Simulation summary

- cubic InAs [No. 216], Y_In at the (111) intrinsic stacking fault, in the q = 0 charge state: r²SCAN (VASP) (remark: not checked against measurements) segregation energy (on the site nearest the fault plane, negative if bound) -0.109 eV, change in the fault energy per 1% of sites (of the In sites, estimated for a dilute random solution) -2.0 mJ/m²
- a-Ga2O3, Ga atom (bonded to 5 O; 3.60 Å from the defect) at interstitial H (charge +1; as a hydroxyl; nearest metals Ga at 2.5 Å, Ga at 2.6 Å, Ga at 2.6 Å, Ga at 3.2 Å and Ga at 3.3 Å): r2SCAN (remark: not checked against measurements; a learned potential made the glass; without the cell's charged background, about 0.2 eV higher per unit of positive charge; with the core hole its sign may differ) initial-state Ga 1s binding-energy shift (relative to its element's mean in the defect-free film) -0.04 eV, initial-state Ga 1s binding-energy shift (relative to the same atom without the defect) -0.02 eV
- monoclinic HfO2 [No. 14], point defect Sc_Hf, in the q = -1 charge state: r2SCAN (remark: such values missed their lab check) initial-state O 1s binding-energy shift from the perfect crystal (mean over 2 atoms 2.1 Å from the defect's centre) -0.48 eV, initial-state O 1s binding-energy shift from the perfect crystal (mean over 3 atoms 2.2 Å from the defect's centre) -0.44 eV, initial-state O 1s binding-energy shift from the perfect crystal (one atom 2.3 Å from the defect's centre, the lower in value of 2 sorts there) -0.44 eV, initial-state O 1s binding-energy shift from the perfect crystal (one atom 2.3 Å from the defect's centre, the higher in value of 2 sorts there) -0.36 eV, initial-state O 1s binding-energy shift from the perfect crystal (one atom 3.6 Å from the defect's centre) -0.22 eV
- interstitial H atom in the vicinity of the a-ZrO2/a-Al2O3 interface, site in a-Al2O3 at 1.7 Å from interface no. 1, bound to 1 O in the +1 state and to 1 Al in the -1 state: HSE06 (remark: one site in one model; a metastable level; the H stays a proton, with its electrons on the stack's own atoms; this method missed its lab check) vertical level above valence band of amorphous ZrO2 (charge 0 to +1) 3.56 eV, relaxation energy after the vertical transition (charge 0 to +1) 1.03 eV, mass-weighted displacement ΔQ between the charge states (+1/0) 3.5 amu^½ Å
- isolated Au atom on a suspended pristine 1H-MoTe2 monolayer: rev-vdW-DF2 on r²SCAN+rVV10 geometries (remark: the same calculation in r2SCAN+rVV10 missed its lab check) binding energy (at its deepest site, against the free atom, positive if bound) 1.26 eV, energy relative to the free atom (at the transition state for passing through) 0.98 eV
- hydrogen interstitial defect in amorphous In-Ga-Zn oxide of metal composition In:Ga:Zn = 3:1:1, 168-atom model no. 8: HSE06 (relaxed in HSE06) + transition-state theory with r²SCAN prefactors (remark: a learned potential made the glass; the activation energy is too high, to judge by measurements) activation energy of the defect's diffusivity (charge +1, 100 to 400 °C) 1.47 eV, log10 of the diffusivity's Arrhenius prefactor in cm²/s (charge +1, 100 to 400 °C) -0.4
- amorphous Ga-Zn oxide (Ga:Zn = 2:1), O atom (neighbours Ga at 1.86 Å (which has 3 O), Ga at 1.87 Å (4 O), Ga at 2.06 Å (5 O); 2.69 Å from the defect) at an O vacancy holding one H (charge 0; as H on metal; the missing O was bonded to 2 Ga and 1 Zn; nearest metals Ga at 1.6 Å, Ga at 1.8 Å, Zn at 2.1 Å, Ga at 3.2 Å and Ga at 3.3 Å): HSE06 on r²SCAN geometries (remark: a learned potential made the glass; this form is never the stable one in HSE06) net s spin on the atom (in its PAW sphere) 0.006 electrons, net p spin on the atom (in its PAW sphere) 0.065 electrons
- w-Al0.67Sc0.33N with Be at 12.5% of the metal sites and charge-balancing vacancies at 4.17% of the N sites, stress-free, Al26Sc16Be6N46 SQS supercell, one configuration, monodomain: PBEsol (remark: not checked against measurements) piezoelectric constant e33 3.01 C/m², piezoelectric constant e31 -0.58 C/m², piezoelectric constant e15 -0.16 C/m², piezoelectric constant e31,f of a clamped film -2.89 C/m²
- the reaction Rh(CH3)(PF3)2* → Rh(PF3)2* + CH3* on Rh(211): RPBE//rev-vdW-DF2 (remark: this method puts whole depositions too far uphill) reaction energy (each species adsorbed separately) -1.03 eV
- clean Cu(111) surface, reaction pyrrole → NC4H4* + H* (by N-H scission), 0.88 nm² slab cell, gas phase at 10 Pa: transition-state theory on rev-vdW-DF2//r²SCAN+rVV10 (remark: this method missed its lab check on sticking probabilities; assumes that the H is carried off) log10 of the net rate per site in s⁻¹, ignoring competing reactions (150 °C) -4.4, log10 of the net rate per site in s⁻¹, ignoring competing reactions (250 °C) -3.4, log10 of the net rate per site in s⁻¹, ignoring competing reactions (350 °C) -2.7, log10 of the net rate per site in s⁻¹, ignoring competing reactions (450 °C) -2.2
- the reaction Mo((CH3)3CN)2(N(CH3)2)2* → Mo(CH3C(CH2)(CH3)N)((CH3)3CN)(N(CH3)2)2* + H* on Mo(110) precovered with 4.6 O per nm², 1.75 nm² cell: rev-vdW-DF2 (remark: this method missed its lab check on clean surfaces' barriers) activation barrier from the adsorbed reactant 1.10 eV, energy of the transition state relative to the gas-phase reactant -2.99 eV, energy of the transition state less that on the clean surface, both relative to the gas 0.93 eV
- α-Al2O3 [R-3c], interstitial Ru, in its lowest form at each charge: HSE06 (remark: not checked against measurements) relaxation volume (charge +3, Fermi level at the valence band top) 19.0 Å³, relaxation volume (charge +3, Fermi level at the conduction band bottom) 43.6 Å³